{"compound": "VRh2Ga", "space_group": "P4/mmm", "system": "neutral V-on-Ga antisite, 32-atom cell", "method": "GGA-PBEsol", "density of states within about 0.4 eV of the Fermi level [states/eV per atom]": 0.732}